Calculated properties

Formula; System; Theory; 0 K thermochemical threshold energy [eV]
gas-phase dissociative ionization e⁻ + EtCHO → CH2CH2CHO + H⁺ + 2 e⁻; parent molecule: propanal; ωB97M-V//ωB97X-D3(BJ); 17.76